Simulation summary

According to r2SCAN, SrRu2O6 (P-31m) (+1.5% shear strain between [1-100] and [0001]) has a frequency of the lowest Γ-point optical mode (negative values denote imaginary frequencies) of 103.2 cm^-1. Experimentally, unstrained TiO2 (brookite, Pbca) has a refractive index of 2.7. Experimentally, unstrained TiO2 (rutile, P42/mnm) has an electronic permittivity of 7. At the PBEsol level, brookite titanium dioxide (uniaxial strain ∥ [001]: -1.6%) shows a frequency of the lowest Γ-point optical mode (negative values denote imaginary frequencies) of 120.6 cm^-1, a mean clamped-ion dielectric constant of 7.106 and a n_∞ (orientational average) of 2.666. At the HSE06 level, Zr2N2Te (P63/mmc) ((0001) plane strained biaxially by -2%) shows a frequency of the lowest Γ-point optical mode (negative values denote imaginary frequencies) of 69.60 cm^-1. At the r2SCAN+D3(BJ)-ATM level, the potassium calcium tantalum oxide KCa2TaO5 (Immm) shows a frequency of the lowest Γ-point optical mode (negative values denote imaginary frequencies) of 104.3 cm^-1, a mean clamped-ion dielectric constant of 3.690 and a n_∞ (orientational average) of 1.921. At the BEEF-vdW level, vanadium phosphide (VP) (I41md) shows a frequency of the lowest Γ-point optical mode (negative values denote imaginary frequencies) of 222.9 cm^-1. According to MACE-MPA-0 (machine-learned potential), the zirconium indium gallium nitride Zr6InGa2N3 (C2/m) has a frequency of the lowest Γ-point optical mode (negative values denote imaginary frequencies) of 75.58 cm^-1. At the PET-OMat-S (machine-learned potential) level, CaBeSbH (P3m1) shows a frequency of the lowest Γ-point optical mode (negative values denote imaginary frequencies) of 147.2 cm^-1. At the PET-OMat-S (machine-learned potential) level, intermetallic HfAuAl (F-43m) shows a frequency of the lowest Γ-point optical mode (negative values denote imaginary frequencies) of 153.3 cm^-1.